First-principles data

We ran r2SCAN meta-GGA on interstitial fluorine in amorphous InGaZnO4 (charge -1, as a fluoride ion, with F bonded to In at 2.12 Å, Zn at 2.23 Å, In at 2.28 Å) (remark: a learned potential made the glass) and found that its highest harmonic wavenumber of the defect's atoms, with the host held is 419 cm-1 and its Bader charge of that F is -0.80 e.
We ran r2SCAN meta-GGA on F occupying the oxygen site in amorphous 5:1:6 In-Ga-Zn oxide (charge -1, as a fluoride ion, with two electrons trapped near it, with F bonded to Zn at 2.20 Å, In at 2.30 Å, In at 2.35 Å) (remark: a learned potential made the glass; in a larger cell the conduction band may take its electrons; the ion has left its site, so it's more like an interstitial near a neutral vacancy) and found that its highest harmonic wavenumber of the defect's atoms, with the host held is 278 cm-1 and its Bader charge of that F is -0.82 e.
We ran r2SCAN meta-GGA on N on O's site in amorphous In-Ga-Zn oxide (In:Ga:Zn = 2:1:2) (charge -1, as a nitride ion, with N bonded to Zn at 2.01 Å, In at 2.05 Å, Zn at 2.08 Å, In at 2.11 Å) (remark: a learned potential made the glass; in a larger cell the conduction band may take its electrons) and found that its highest harmonic wavenumber of the defect's atoms, with the host held is 707 cm-1 and its Bader charge of that N is -1.52 e.
We ran r2SCAN meta-GGA on fluorine substituting for oxygen in amorphous indium zinc oxide with In:Zn = 1:3 (charge +1, as a fluoride ion, with F bonded to In at 2.16 Å, Zn at 2.17 Å, Zn at 2.20 Å, Zn at 2.24 Å) (remark: a learned potential made the glass) and found that its highest harmonic wavenumber of the defect's atoms, with the host held is 394 cm-1 and its Bader charge of that F is -0.80 e.